Q: What does HISS give for the ScAgSe2 (001) surface (space group P2_12_12_1, No. 19) (13.1 Å slab)?
A: The EA is 4.62 eV.

Task: estimate the PBEsol result for the KLiCu2Cl4 (010) surface (space group I222, No. 23) (11.0 Å slab).
Answer: EA 3.00 eV

Task: estimate the MACE-MPA-0 (machine-learned potential) result for VNbO4 (space group P2/c, No. 13).
Answer: bulk elastic modulus 176 GPa

Q: What does r2SCAN give for the (010) surface of BaPdIn (space group C2/m) (7.1 Å film)?
A: The N(E) within ~0.2 eV of E_F is 0.532 states/eV per atom.

Task: estimate the HSE06 result for BaSrRh2Co2Sn4 (space group Imma, No. 74).
Answer: V/N 21.4 Å3/atom

Q: What does HSE03 give for the Sn2NiF6 (10-10) surface (space group P-3, No. 147) (15.2 Å slab)?
A: The theoretical E_gap is 4.14 eV.

Task: estimate the HSE06+D3 result for a nanosheet of Mo2Se3Te (space group C2/m, No. 12) (2L).
Answer: IP 5.04 eV

Q: What does r2SCAN+SOC give for a neutral hafnium vacancy (site 1 of 2) in ScHf2ZrN4 (space group P2/m, No. 10) (32-atom supercell, referenced to the pure elements) (remark: doubtful: it includes the strain energy of another functional's geometry)?
A: The defect formation enthalpy ΔH_f is 2.77 eV.